DFT results

monoclinic HfO2 (space group P21/c), Se on O's site, on the O site with 3 Hf neighbours at a mean 2.08 Å, net spin 0 μB at charge +2 and 1 μB at charge +1
functional: DD-r2SCAN
remark: it has rearranged away from the named sites; one charge is never the lowest (negative U)
trap level E_t − E_v (+1/+2): 2.89 eV
trap depth E_c − E_t (+1/+2): 3.69 eV

2H-WS2 (space group P63/mmc), Zn on W's site
functional: r2SCAN+rVV10 with HSE06 band edges
remark: a lower state may be missing
acceptor ionization energy (-1/0): 0.35 eV
trap depth E_c − E_t (-1/0): 1.23 eV
trap level E_t − E_v (-2/-1): 1.08 eV
trap depth E_c − E_t (-2/-1): 0.50 eV

ZnInGaO4 (space group R3m), Bi on Zn's site
functional: HSE06 hybrid DFT
remark: spin-orbit coupling matters here, and is left out; the host's gap may be too narrow
trap level E_t − E_v (+2/+3): 0.88 eV
trap depth E_c − E_t (+2/+3): 2.16 eV
trap level E_t − E_v (+1/+2): 1.12 eV
trap depth E_c − E_t (+1/+2): 1.92 eV

quartz (silicon(IV) oxide) (space group P3221), As replacing Si, net spin moment: 1 μB for charge 0, 0 μB for charge -1
functional: HISS
remark: one charge is never the lowest (negative U); this method missed its lab check
acceptor ionization energy (-1/0): 5.07 eV
trap depth E_c − E_t (-1/0): 3.90 eV